{"compound": "monoclinic KHSe", "space_group": "No. 11", "method": "PBEsol", "remark": "without LO-TO splitting", "maximum zone-center phonon frequency (no LO-TO splitting) [cm-1]": 2228}
{"compound": "MnGa2Al6", "space_group": "P-62c", "method": "r2SCAN", "calculated band-gap energy [eV]": 0.00}
{"compound": "tetragonal Ga2TeSe4", "space_group": "No. 87", "method": "r2SCAN", "hole effective mass (harmonic mean over directions) [mₑ]": 1.021}
{"compound": "AlB2-type TaB2", "system": "shear strain of +1.2% between the [0001] and [11-20] directions", "method": "PET-OMat-S (machine-learned potential)", "energy difference ΔE with respect to the unstrained lattice [meV atom⁻¹]": 0.970, "shear stress [GPa]": 2.748}
{"compound": "monoclinic C4H4N8O2", "space_group": "No. 14", "system": "+2.4% uniaxial strain parallel to [001]", "method": "r2SCAN", "calculated minimum vertical band gap [eV]": 2.640}
{"compound": "monoclinic CoNi2Ag3Pt6", "space_group": "No. 6", "method": "SevenNet-0 (machine-learned potential)", "V/N [Å³/atom]": 15.3}
{"compound": "tetragonal NiCu2Al3", "space_group": "No. 123", "system": "using the AuCu2Al3 cell parameters", "method": "r2SCAN", "avg. NN distance r_NN [Å]": 2.650, "Ni-site bond length averaged over the 10 nearest neighbours [Å]": 2.651}
{"compound": "monoclinic La2SiO5", "space_group": "No. 15", "method": "HSE06", "m_e* [mₑ]": 0.68}
{"compound": "rock-salt YSe", "space_group": "Fm-3m", "method": "PBEsol", "electronic DOS in a window of about ±0.2 eV centered on the Fermi energy [states/eV per atom]": 0.489, "mean Fermi speed [10⁵ m/s]": 8.536}
{"compound": "tetragonal CuGa4AlTe8", "space_group": "No. 111", "system": "+1.5% uniaxial strain parallel to [001]", "method": "HSE06", "a [Å]": 5.918, "unit-cell edge length c [Å]": 12.22, "volumetric mass density [g/cc]": 5.392, "avg. NN distance r_NN [Å]": 2.619, "minimum first-shell coordination distance d_min of Al [Å]": 2.640, "longest Al–neighbour distance in the first coordination sphere [Å]": 2.640}
{"compound": "cubic TiNiAgAl", "space_group": "No. 216", "method": "LDA", "V/N [Å³/atom]": 13.6}
{"compound": "orthorhombic KNp2Te6", "space_group": "No. 71", "method": "r2SCAN", "electronic DOS in a window of about ±0.2 eV centered on the Fermi energy [states/eV per atom]": 0.525, "spin polarization around the Fermi energy [%]": 96.78, "largest atomic spin magnetic moment [μ_B]": 3.584}